compound & symmetry & theory & result \\
\hline
CoS$_4$Y$_6$ & Cmcm, #63 & DFT (r2SCAN) & n(Y 4d) per atom summed over filled states 2.1; barycentre of the filled part of the Y 4d band referenced to the Fermi energy -2.89 eV; n(Co 3d) per atom summed over filled states 7.7; barycentre of the filled part of the Co 3d band referenced to the Fermi energy -2.07 eV; n(S 3p) per atom summed over filled states 4.6; barycentre of the filled part of the S 3p band referenced to the Fermi energy -5.35 eV \\
U3Pt4 & R-3 & DFT (r2SCAN) & n(U 6d) per atom summed over filled states 2.6; barycentre of the filled part of the U 6d band referenced to the Fermi energy -3.32 eV; n(U 5f) per atom summed over filled states 2.9; barycentre of the filled part of the U 5f band referenced to the Fermi energy -0.79 eV; n(Pt 5d) per atom summed over filled states 8.8; barycentre of the filled part of the Pt 5d band referenced to the Fermi energy -3.78 eV \\
Cs$_2$F$_5$OV & I4mm, #107 & DFT (r2SCAN) & n(F 2p) per atom summed over filled states 5.6; VBM-referenced center of mass of the occupied F 2p partial DOS -1.70 eV \\
YRh2Pd3 & Cmmm & DFT (r2SCAN) & n(Y 4d) per atom summed over filled states 1.8; barycentre of the filled part of the Y 4d band referenced to the Fermi energy -2.56 eV; n(Pd 4d) per atom summed over filled states 9.2; barycentre of the filled part of the Pd 4d band referenced to the Fermi energy -3.15 eV; n(Rh 4d) per atom summed over filled states 8.3; barycentre of the filled part of the Rh 4d band referenced to the Fermi energy -2.35 eV \\
Al$_3$Pd$_2$PtZr$_3$ & P$\bar{6}$2m, #189 & DFT (r2SCAN) & n(Al 3p) per atom summed over filled states 2.4; barycentre of the filled part of the Al 3p band referenced to the Fermi energy -2.98 eV \\
In$_9$SnTe$_6$ & I4/m, #87 & r²SCAN+rVV10 & n(In 5s) per atom summed over filled states 1.6; barycentre of the filled part of the In 5s band referenced to the Fermi energy -4.12 eV; n(In 5p) per atom summed over filled states 1.4; n(Sn 5s) per atom summed over filled states 1.8; barycentre of the filled part of the Sn 5s band referenced to the Fermi energy -6.16 eV; n(Sn 5p) per atom summed over filled states 1.9 \\
Nb$_5$PdRh$_6$ & Immm, #71 & DFT (r2SCAN) & n(Nb 4d) per atom summed over filled states 4.1; barycentre of the filled part of the Nb 4d band referenced to the Fermi energy -2.61 eV; n(Rh 4d) per atom summed over filled states 8.2; barycentre of the filled part of the Rh 4d band referenced to the Fermi energy -2.94 eV; n(Pd 4d) per atom summed over filled states 9.1; barycentre of the filled part of the Pd 4d band referenced to the Fermi energy -3.62 eV \\
Co3Ir5 & Cmmm & DFT (r2SCAN) & n(Co 3d) per atom summed over filled states 7.6; barycentre of the filled part of the Co 3d band referenced to the Fermi energy -2.92 eV; n(Ir 5d) per atom summed over filled states 7.9; barycentre of the filled part of the Ir 5d band referenced to the Fermi energy -3.66 eV \\
C$_{13}$H$_{18}$BrNO$_2$ & P2$_1$, #4 & r²SCAN+rVV10 & n(C 2p) per atom summed over filled states 2.8; VBM-referenced center of mass of the occupied C 2p partial DOS -4.41 eV; n(H 1s) per atom summed over filled states 0.7; VBM-referenced center of mass of the occupied H 1s partial DOS -5.21 eV; n(O 2p) per atom summed over filled states 4.6; VBM-referenced center of mass of the occupied O 2p partial DOS -4.04 eV \\
NaCuPaSe4 & P21/m & DFT (r2SCAN) & n(Cu 3d) per atom summed over filled states 9.6; barycentre of the filled part of the Cu 3d band referenced to the Fermi energy -2.82 eV; n(Pa 6d) per atom summed over filled states 2.8; n(Pa 5f) per atom summed over filled states 1.7; barycentre of the filled part of the Pa 5f band referenced to the Fermi energy -1.85 eV; n(Se 4p) per atom summed over filled states 4.5 \\
In$_2$SbZr & P4mm, #99 & DFT (r2SCAN) & n(Sb 5s) per atom summed over filled states 1.5; barycentre of the filled part of the Sb 5s band referenced to the Fermi energy -9.52 eV; n(Sb 5p) per atom summed over filled states 3.4; barycentre of the filled part of the Sb 5p band referenced to the Fermi energy -3.29 eV \\
C$_8$H$_8$N$_{18}$O$_8$ & P$\bar{1}$, #2 & r²SCAN+rVV10 & n(N 2p) per atom summed over filled states 3.2; VBM-referenced center of mass of the occupied N 2p partial DOS -5.71 eV \\
ordered Ta$_{0.25}$Nb$_{0.75}$Te$_2$ & P$\bar{6}$m2, #187 & r²SCAN+rVV10 & n(Te 5p) per atom summed over filled states 4.2; barycentre of the filled part of the Te 5p band referenced to the Fermi energy -2.83 eV \\
TiZr$_2$ & Cmcm, #63 & DFT (r2SCAN) & n(Zr 4d) per atom summed over filled states 3.2; barycentre of the filled part of the Zr 4d band referenced to the Fermi energy -1.57 eV; n(Ti 3d) per atom summed over filled states 2.8; barycentre of the filled part of the Ti 3d band referenced to the Fermi energy -1.29 eV \\
B$_3$NiTi & Cmcm, #63 & DFT (r2SCAN) & n(Ti 3d) per atom summed over filled states 2.9; barycentre of the filled part of the Ti 3d band referenced to the Fermi energy -3.33 eV; n(Ni 3d) per atom summed over filled states 8.7; barycentre of the filled part of the Ni 3d band referenced to the Fermi energy -2.93 eV; n(B 2p) per atom summed over filled states 2.6; barycentre of the filled part of the B 2p band referenced to the Fermi energy -5.35 eV \\
GaIn$_2$Sn$_2$Zn & Ibam, #72 & DFT (r2SCAN) & n(Zn 3d) per atom summed over filled states 10; barycentre of the filled part of the Zn 3d band referenced to the Fermi energy -7.63 eV; n(In 5s) per atom summed over filled states 1.5; barycentre of the filled part of the In 5s band referenced to the Fermi energy -4.31 eV; n(In 5p) per atom summed over filled states 1.5; barycentre of the filled part of the In 5p band referenced to the Fermi energy -3.86 eV \\